Compound	Space group	System	Theory	Remark	Result
amorphous InGaZnO4 (cooled at 3 K/ps)	-	O atom (bonded to 3 In and 1 Zn; 3.21 Å from the defect) at interstitial H (charge +1; as a hydroxyl; nearest metals In at 2.5 Å, In at 2.7 Å, In at 2.7 Å, Zn at 2.7 Å and Ga at 2.7 Å)	HSE06 on r²SCAN geometries	such values missed their lab check; a learned potential made the glass	nuclear quadrupole coupling constant C_Q of ¹⁷O -2.40 MHz
bare β-Si3N4(0001)	-	band of the C-H stretch of CH2 bonded to C and N (the highest in wavenumber of 3 such; 2 modes per cell) at the reacting site after the step Hf(NEtMe)4 → Hf(NEtMe)3* + NEtMe*, 1.5 nm² cell	PBEsol	not checked against measurements; the product may have lower forms	I_IR per cell (E ⊥ surface) 0.4 km/mol
the reaction Mo(NH)(OH)* → Mo(H2O)N* on Mo/N-terminated β-Mo2N(001)	-	-	rev-vdW-DF2	-	d_TS(N-H), breaking bond 1.31 Å; H-O separation at the saddle point for the nascent bond 1.25 Å; magnitude of the imaginary frequency at the transition state in the rigid-slab approximation 1320 cm^-1; Bader charge on the adsorbate in the transition state (net) -0.43 e; ΔZPE‡ (forward) -0.12 eV
TaHCl₄* → TaCl₄* + H* on the Al-terminated Al₃Ta(110) surface	-	-	RPBE//rev-vdW-DF2	this method puts whole depositions too far uphill; the program warned about an electronic state	ΔE_rxn (species adsorbed separately) -0.03 eV
amorphous indium gallium zinc oxide with an atomic ratio of In:Ga:Zn = 2:1:1	-	O atom (bonded to 1 In, 1 Ga and 1 Zn; 3.48 Å from the defect) at interstitial H (charge +1; as a hydroxyl; nearest metals Zn at 2.5 Å, In at 2.7 Å, In at 2.8 Å, In at 3.2 Å and In at 3.2 Å)	r²SCAN	not checked against measurements; a learned potential made the glass; without the cell's charged background, about 0.2 eV higher per unit of positive charge; with the core hole its sign may differ	initial-state contribution to the O 1s binding energy shift from the average over O atoms in the defect-free film -0.12 eV; initial-state ΔBE(O 1s) vs. the same atom without the defect 0.21 eV
cyclo[C(CH₂CH₃)CH₂CH₂CH₂CH₂CH₂]_ads → cyclo[C(CH₂CH₃)CH₂CH₂CH₂CH₂CH]_ads + H_ads at the molybdenum (110) surface	-	-	RPBE//rev-vdW-DF2	not checked against measurements	ΔE_rxn (species adsorbed separately) -0.54 eV
clean W(110) surface	-	reaction [C2H5S]* + Mo(CO)6 → [C2H5S]Mo(CO)5* + CO at a full inhibitor layer of ethanethiol (bound by EtSH → C2H5S* + ½ H2; 6.1 per nm²), less one molecule per cell,, 1.48 nm² surface unit cell	rev-vdW-DF2//r²SCAN+rVV10	not checked against measurements; an unconfirmed saddle; other bonds change too	transition-state energy relative to the separated reactants 0.50 eV; E_a from the adsorbed state 0.72 eV
Ga2 O3	C2/m	monoclinic β-gallia structure with a > c > b and β = 104°, tensile loading in the [100] direction, all other stresses zero	RPBE	-	tensile Cauchy stress σ at a strain of 1% 1.26 GPa; tensile Cauchy stress σ at a strain of 2.5% 3.00 GPa; tensile Cauchy stress σ at a strain of 5% 5.50 GPa; tensile Cauchy stress σ at a strain of 6.2% 6.43 GPa; tensile Cauchy stress σ at a strain of 7.5% 6.92 GPa; tensile Cauchy stress σ at a strain of 8.8% 6.73 GPa
N_O defect near the interface between amorphous HfO₂ and the amorphous InGaZn₄O₇ beneath it	-	2.7 Å from interface 1 on the amorphous InGaZn₄O₇ side	HISS	one site in one model; a metastable level in HSE06; the same calculation in HSE06 missed its lab check	Fermi level above the amorphous InGaZn₄O₇ VBM at which charge states +1 and 0 have equal formation energy 1.81 eV
amorphous indium gallium oxide with an atomic In:Ga ratio of 1:1	-	O atom (bonded to 3 In and 1 Ga at 1.88 to 2.56 Å), no defects, quench #1	LAK on r²SCAN geometries	such values missed their lab check; a learned potential made the glass	nuclear quadrupole coupling constant C_Q of ¹⁷O 3.76 MHz
Au	Fm3̄m	freestanding 0.77-nm-diameter nanowire oriented along the [111] direction, 19 atoms/cell	PBEsol on rescaled r²SCAN geometries	this method missed its lab check on elements' work functions; partly reconstructed from the ideal cut	electron work function 5.14 eV
(OH + H)/Si₀.₅Ge₀.₅(100) (one Si–OH and one Ge–H per dimer, alternate sides of the row)	-	etch step (*Ge)(*GeH)(*Si)Si(OH) + HBr(g) → (*GeH)(*Si)SiBr(OH) + *GeH (HBr breaking the Si-Ge back bond), 1.22 nm² surface cell, reaction at Si breaking its 2.39 Å bond, initial-state bond distances 1.66 Å (O), 2.36 Å (Si), 2.39 Å (Ge) and 2.47 Å (Ge)	r²SCAN+rVV10	one random arrangement of the alloy	zero-point energy correction to the adsorption energy prior to reaction 0.05 eV
(111) surface of aluminum carrying 3.6 Cl per nm² on the terrace	-	etch step *AlCl + *Cl → AlCl2(g) (the Al is an adatom, and takes Cl from the terrace), surface unit cell of 1.10 nm²	RPBE//r²SCAN+rVV10	not checked against measurements; another form of the site takes a further ligand with no barrier; other bonds change too; the open-shell product is less sure	net reaction energy after product desorption 0.87 eV
an isolated pair of neutral Sb and Ba atoms	-	lowest electronic state found, relative to the separate atoms	scalar-relativistic Hartree-Fock	not checked against measurements	interaction energy ΔE_int at 0.8 Å 804.3 eV; interaction energy ΔE_int at 0.9 Å 516.0 eV; interaction energy ΔE_int at 1 Å 336.8 eV; interaction energy ΔE_int at 1.1 Å 226.4 eV; interaction energy ΔE_int at 1.2 Å 156.3 eV; interaction energy ΔE_int at 1.3 Å 110.3 eV
HfO₂:Zr in the polar orthorhombic phase at 25% cation substitution, the dopants filling adjacent (010) cation planes in turn	-	unstrained Hf₂₄Zr₈O₆₄ supercell	HSE06	-	unit-cell dimension a 5.250 Å; lattice parameter b 5.040 Å; lattice parameter c 5.067 Å
α-cristobalite SiO₂(101) slab with single (Q3) silanols at a coverage of 4.9 nm⁻²	-	surface O atom (bonded to H and Si, and to Al of the adsorbate; donating an H bond to O; 0.1 Å below the adsorbate-free surface's top heavy atom) beside the adsorbed product of the step O-H* + AlMe2Cl → O-AlMeCl* + CH4, adsorption density 0.61 nm⁻²	HSE06 ΔSCF on r²SCAN+rVV10 geometries	its lab check passed, but had no case like this; the product may have lower forms	BE(O 1s) relative to E_vac of the surface prior to adsorption (single-line experimental calibration) 540.00 eV; O 1s core-level shift with respect to the substrate line 2.05 eV
Ir(111)-(2×2) with 0.25 ML of O in fcc sites	-	adsorbed product of the step RuCp2 → C10H9Ru* + H* (RuCp2 dissociates at a C-H bond of a ring), adsorption density 0.98 nm⁻²	r²SCAN on r²SCAN+rVV10 geometries	the product may have lower forms	work function of the adsorbate-covered surface 4.11 eV
w-Al₀.₇₅Sc₀.₂₅N:La with La at 16.7% of cation sites	-	zero stress, one Al₂₈Sc₁₂La₈N₄₈ special quasirandom structure (SQS)	HSE06	the same calculation in r2SCAN+rVV10 missed its lab check	high-frequency dielectric constant perpendicular to the c axis 5.30; high-frequency dielectric constant parallel to the c axis 5.41
polar orthorhombic (Pca21) Hf0.5Zr0.5O2 with Gd on 12.5% of the cation sites, Ti on 6.25% of the cation sites and compensating vacancies on 3.12% of the O sites	-	stress-free, one quasi-random Hf13Zr13Gd4Ti2O62 cell, uniform polarization reversal with oxygen crossing the cation planes, through Pbcm	HSE06 on r²SCAN+rVV10 geometries	the polar phase is strongly distorted; 4f levels left out	theoretical energy gap (at the transition state) 4.7 eV
Ta2OsB2	P4/mnc	r2SCAN structure	HSE06	-	average Fermi velocity 4.38 ×10⁵ m/s
gas-phase reaction ZrCl(NMe2)3 → ZrCl(NMe2)2 + NMe2	-	-	PBE0-D3(BJ)	not checked against measurements	BDE at 298 K 361.1 kJ mol⁻¹; reaction entropy change at 298 K, 1 bar 196 J/(mol K)
tetragonal ZrO₂:Sn (P42/nmc, Sn at 25% of cations)	-	zero stress, one Zr₂₄Sn₈O₆₄ special quasirandom structure (SQS)	HSE06 on r²SCAN+rVV10 geometries	not checked against measurements; the tetragonal cell is distorted, and is tetragonal only on average	energy of the highest filled state with respect to the polar Pca2_1 phase's, with the anions as the alignment reference -0.02 eV; conduction-band offset relative to the polar Pca21 phase (anion-aligned) 0.08 eV
AlN(101̄0) surface terminated by one NH₂ per top-layer Al and one H per top-layer N	-	reaction N-H* + SiH2Cl2 → N-SiH2Cl* + HCl (first ligand exchange), surface cell area 0.93 nm²	r²SCAN+rVV10	the saddle may be that of another motion	ZPE(TS) − ZPE(adsorbed state) -0.07 eV; difference in zero-point energy between the transition state and the separated reactants 0.04 eV
Al3Y	P63/mmc	interstitial Y, Y-Al dumbbell on Al's site, oriented about ⟨1-10⟩	PBEsol + dilute-defect thermodynamics	not checked against measurements	apparent defect formation energy at 300 °C, stoichiometric composition 4.63 eV; E_f^eff (300 °C, 0.2 at.% excess Al) 5.83 eV; E_f^eff (300 °C, 0.2 at.% excess Y) 2.76 eV
Ta(HF)(NH)F adsorbate on an ε-TaN(101̄1) slab with N termination	-	-	rev-vdW-DF2	this method missed its lab check	formation energy referenced to solid Ta and gas-phase HF, NH₃ and H₂ -3.75 eV
gaseous La(OMe)3⁻	-	doublet, anion of: trimethoxolanthanum	ωB97X-D3(BJ)	-	center–ligand internuclear distance R(La–O) 2.226 Å; O–La–O interatomic angle 109 °
cassiterite (SnO₂)	-	F_O center, q = +1, defect density 1×10²⁰ cm⁻³, without phonon-carrier scattering	HSE06 (partly with r²SCAN force constants) + T-matrix and Boltzmann transport	the same calculation in r2SCAN missed its lab check on dopants that give free carriers; the defect's scattering is probably a little low	mean phonon-defect scattering rate at 1.5 THz (force-constant perturbation only) 0.21 ns⁻¹; mean phonon-defect scattering rate at 2 THz (force-constant perturbation only) 0.87 ns⁻¹; mean phonon-defect scattering rate at 3 THz (force-constant perturbation only) 8.6 ns⁻¹; mean phonon-defect scattering rate at 4 THz (force-constant perturbation only) 15 ns⁻¹; mean phonon-defect scattering rate at 6 THz (force-constant perturbation only) 24 ns⁻¹; mean phonon-defect scattering rate at 8 THz (force-constant perturbation only) 43 ns⁻¹
reaction C6H6* → cyclo[CCHCHCHCHCH]* + H* on Si-terminated C49-TiSi2(021) (axes a < c < b)	-	-	harmonic transition-state theory on rev-vdW-DF2	this method missed its lab check on barriers	decadic logarithm of the forward rate coefficient in s⁻¹ at 200 °C 1.9; decadic logarithm of the forward rate coefficient in s⁻¹ at 300 °C 3.7; decadic logarithm of the forward rate coefficient in s⁻¹ at 400 °C 5.0; log10 of the site-normalized backward rate constant in s⁻¹ at unit coverages, 300 °C 0.4; log10 of the fraction of gas-phase collisions with the surface that lead to reaction at 300 °C -7.6
4H-SiC	P6₃mc	Cl_C–Hᵢ pair, lowest formation energy configuration for each q	DD-r²SCAN	its two charges lie on unlike sites or axes; not checked against measurements	(+1/0) thermodynamic transition level above the valence band edge 2.73 eV; ∂(ε(+1/0) − E_VBM)/∂P 4 meV/GPa; linear pressure coefficient of E_CBM − ε(+1/0) -1 meV/GPa
CCCHCC adsorbed on Al/Rh-terminated RhAl(110)	-	-	optB88-vdW//rev-vdW-DF2	the same calculation in rev-vdW-DF2 missed its lab check	formation energy (reference species: CH₄(g), H₂(g)) 8.27 eV
amorphous SiCN:H with a hydrogen content of 39 at.% (simulation cell Si₃₆N₂₂C₂₈H₅₄)	-	one CH4 molecule, static geometry at the minimum-energy site of one simulation cell, centre 2.17 Å from the closest atom of the guest-free glass, closest contact H···H = 2.11 Å	r²SCAN+rVV10	the glass is a bond-switching model	sum of the net Bader charges of the molecule's atoms -0.01 e; r_max (longest bond in the molecule) 1.093 Å; largest shift in position of a host atom 0.63 Å; E_strain (glass) 0.06 eV
freestanding HfO₂ membrane with (110) faces and 4 cation layers, derived from the tetragonal P42/nmc polymorph	-	hkl in the 3.6 × 3.6 × 5.2 Å cell setting, 2 H₂O/26 Å² adsorbed on each face	r²SCAN on r²SCAN+rVV10 geometries	the same calculation in r2SCAN+rVV10 missed its lab check	specific surface energy (mean of both faces, relative to the crystal and free H2O at 0 K) -0.3 J m-2